First-principles data

[RPBE//rev-vdW-DF2] the reaction cyclo[C(CH)CCCCH(O)]* → CHC(C)CH(O)CC* on Ir(100): activation energy from the adsorbed reactant = 0.81 eV
[rev-vdW-DF2] decomposition of surface-bound N2O to surface-bound N2 and O on Mo(110) with 10.7 coadsorbed CO per nm², supercell area of 1.12 nm² (remark: this method missed its lab check on clean surfaces' barriers; an adsorbed state may be short-lived; the layer rearranges into a higher form than its reference, and a lower one may exist): activation energy from the adsorbed reactant = 0.18 eV
[optB88-vdW//rev-vdW-DF2] reaction Rh(Me-amd)(CO)2* → Rh(CH3NC(CH3)NCH2)(CO)2* + H* on Rh(111) precovered with 5.7 NH per nm², 1.57 nm² cell, Me-amd: N,N'-dimethylacetamidinate (remark: the same calculation in rev-vdW-DF2 missed its lab check on clean surfaces' barriers): activation energy from the adsorbed reactant = 0.88 eV, E_TS − E(gas-phase reactant) = -1.52 eV, change in apparent activation energy relative to the clean surface, both measured from the gas phase = 1.28 eV